Simulation summary

Calculations on beryllium aluminium oxide (space group Fd3̄m) with HSEsol yield a theoretical direct band gap of 8.80 eV, a ρ_calc of 3.78 g/cc and a formation energy ΔEcp relative to the most competing phases of 53 meV atom⁻¹. In the lab, BeAl2O4 (chrysoberyl, Pnma) shows a band gap of 9.0 eV (single crystal) and a density of 3.71 g/cm³ (single crystal, specific gravity).
Calculations on Ge4TeSe3 (space group R3m) with r2SCAN+rVV10 yield a shear modulus of elasticity of 24 GPa and a Young's modulus of elasticity of 58 GPa.
Calculations on SnBaN₂ (space group P2₁2₁2₁) with r2SCAN+rVV10 yield a ρ_calc of 6.49 g/cc, a formation energy ΔEcp relative to the most competing phases of 44 meV atom⁻¹ and an atomisation energy per atom of 4.35 eV per atom.
With HSE, we obtain for ZnLi₂Si₂Te₂Se₄ (space group P1) a theoretical band-gap energy of 2.54 eV.
Calculations on In₂PtPdBa (space group P4/nmm) with r²SCAN yield a V/N of 24.6 Å3/atom.
With r²SCAN, we obtain for the (102) surface of YScO3 (space group Pnma) a surface energy γ of 1.63 J m-2.
With r²SCAN, we obtain for OsCeSi (space group P4/nmm) a ρ_calc of 9.71 g/cc, a formation energy ΔEcp relative to the most competing phases of 19 meV atom⁻¹, an atomisation energy per atom of 6.29 eV per atom and an electronic density of states at the Fermi level N(EF) of 0.94 per eV per atom.
Calculations on Sc3Ni7B2 (space group P63/mmc) with GGA-PBEsol yield a B0 of 176 GPa.
Calculations on Ca₇Ag₂₄LiF₄₈ (space group Cm) with r²SCAN yield a formation enthalpy of -2.02 eV per atom.
With r²SCAN, we obtain for BePr₂Li₄SiO₈(101) (space group P4̄2m) (remark: perhaps lowered by a distortion) a surface energy γ of 1.10 J m-2.
With r²SCAN, we obtain for Pt₂Pd₅Fe₂(201) (space group C2/m) a workfunction of 5.03 eV.
With the study of adsorption in HSE06 (starting from r2SCAN's structures), we obtain for the (111) surface of Pt2CuIn (space group P4/mmm) an E_ads(H) from HSE06 of -0.69 eV.